DFT results

Cu(001) bonded to MgO(110) (rock salt structure) / r2SCAN+rVV10 / interlayer distance at the interface 2.16 Å
Ga(010) bonded to YVO<sub>4</sub>(100) (zircon structure) / r2SCAN+rVV10 / interlayer distance at the interface 1.73 Å
Ta(110) bonded to YTaO<sub>4</sub>(010) (M′-fergusonite structure) / r2SCAN+rVV10 / interlayer distance at the interface 1.42 Å
Ni(111) bonded to WO<sub>3</sub>(−101) (monoclinic tungsten trioxide structure) / r2SCAN+rVV10 / interlayer distance at the interface 1.33 Å
Ir(111) on SnO2-ended BaSnO3(001) (cubic perovskite structure) / r2SCAN+rVV10 / interlayer distance at the interface 2.16 Å
Ce(001) on CaF2(110) (fluorite structure) / r2SCAN+rVV10 / interlayer distance at the interface 2.83 Å
Ta(110) bonded to Ta<sub>2</sub>O<sub>5</sub>(110) (B-type pentoxide structure) / r2SCAN+rVV10 / interlayer distance at the interface 1.23 Å
W(110) bonded to Ga<sub>2</sub>O<sub>3</sub>(100) (β-gallia structure) / r2SCAN+rVV10 / interlayer distance at the interface 1.85 Å
Ru(0001) bonded to Al<sub>2</sub>O<sub>3</sub>(11−20) (corundum structure) / r2SCAN+rVV10 / interlayer distance at the interface 1.83 Å
NiAl(110) bonded to BaO(001) (rock salt structure) / r2SCAN+rVV10 / interlayer distance at the interface 2.52 Å
Re(0001) bonded to SnO<sub>2</sub>(110) (rutile structure) / r2SCAN+rVV10 / interlayer distance at the interface 1.80 Å
Ni(001) bonded to Y<sub>2</sub>SiO<sub>5</sub>(−111) (X2 oxyorthosilicate structure) / r2SCAN+rVV10 / interlayer distance at the interface 1.71 Å
Ni(001) bonded to Mg<sub>2</sub>SiO<sub>4</sub>(100) (olivine structure) / r2SCAN+rVV10 / interlayer distance at the interface 1.97 Å
TiAl(101) bonded to Ca-terminated CaZrO<sub>3</sub>(010) (orthorhombic perovskite structure) / r2SCAN+rVV10 / interlayer distance at the interface 2.27 Å
Re(0001) bonded to In<sub>2</sub>O<sub>3</sub>(0001) (corundum structure) / r2SCAN+rVV10 / interlayer distance at the interface 2.17 Å
Zr(0001) bonded to Sr-terminated SrHfO<sub>3</sub>(010) (orthorhombic perovskite structure) / r2SCAN+rVV10 / interlayer distance at the interface 2.54 Å